PET-OMAD-S (machine-learned potential) predicts that YAg2GaAl (space group P4/nmm, #129) has a frequency of the lowest Γ-point optical mode (negative values denote imaginary frequencies) of 60.69 1/cm.
BEEF-vdW predicts that the Pb_In defect in Pd3Cu3In2 (space group Pmmm, #47) (1 in 8) has a DOS within ~0.4 eV of EF of 0.360 states/eV per atom.
r2SCAN+D3(BJ) predicts that the Te_Se defect (site 1 of 3) in NbSn2S3Se3 (space group P3m1, #156) (1 in 12) has a lattice constant a of 3.647 angstrom, a cell parameter along the c axis of 18.28 angstrom, an average distance from the impurity site to the 3 nearest atoms of 2.823 angstrom and a volumetric strain based on volume per atom of 1.138 %.
TASK gives Te2Se (space group R3m) a hole eff. mass (directional harmonic avg.) of 0.362 mₑ.
r2SCAN+SOC predicts that the (101) surface of Nb5Ga3 (space group I4/mcm, #140) (4.5 Å film) (remark: doubtful: it includes the strain energy of another functional's geometry) has a specific surface energy of 2.09 J/m^2.
r2SCAN+rVV10+SOC gives a sheet of HfSn3S5Se3 (space group Pm) (2 layers) a cleavage energy Ecl of 0.28 J/m^2.
PBEsol predicts that As substituting for Ta in M-type LuTaO4 (space group C2/c) (1 in 4) has a calculated widest DOS gap near the Fermi level EF of 4.179 eV and a calculated highest occupied to lowest unoccupied eigenvalue gap of 4.179 eV.
MS0 gives the (010) surface of Ag2CdSiS3Se (space group Cm, #8) (11.7 Å film) a calculated direct band gap of 1.752 eV.